Calculations on α-Mg<sub>2</sub>SiO<sub>4</sub> with r2SCAN+U (on a learned potential's structures, which DFT didn't relax again where its forces were small, with any size correction from that potential's own relaxations) yield a lowest energy barrier for long-range migration of interstitial H of 0.222 eV. Calculations on Gd<sub>2</sub>WO<sub>6</sub> (P2<sub>1</sub>2<sub>1</sub>2<sub>1</sub>, no. 19) with r2SCAN (on a learned potential's structures, which DFT didn't relax again where its forces were small, with any size correction from that potential's own relaxations) yield a lowest energy barrier for long-range migration of interstitial H of 0.601 eV. Calculations on La2ZnO4 (P42/ncm) (ion: H, by: interstitial, directions: 1) with r2SCAN (on a learned potential's structures, which DFT didn't relax again where its forces were small, with any size correction from that potential's own relaxations) (remark: here with no correction for the supercell's size) yield a lowest energy barrier for long-range migration of interstitial H of 0.685 eV. Calculations on MoSi2O6 (C2/c) with r2SCAN+U (on a learned potential's structures, which DFT didn't relax again where its forces were small, with any size correction from that potential's own relaxations) (remark: here with no correction for the supercell's size) yield a lowest energy barrier for long-range migration of interstitial H of 0.926 eV. With r2SCAN+U (on a learned potential's structures, which DFT didn't relax again where its forces were small, with any size correction from that potential's own relaxations), we obtain for Magnéli phase V5O9 (P-1) a lowest energy barrier for long-range migration of interstitial H of 1.21 eV. With r2SCAN+U (on a learned potential's structures, which DFT didn't relax again where its forces were small, with any size correction from that potential's own relaxations), we obtain for calcite-type FeBO<sub>3</sub> a lowest energy barrier for long-range migration of interstitial H of 0.748 eV. With r2SCAN+U (on a learned potential's structures, which DFT didn't relax again where its forces were small, with any size correction from that potential's own relaxations), we obtain for orthorhombic HoFeO<sub>3</sub> a lowest energy barrier for long-range migration of interstitial H of 0.536 eV.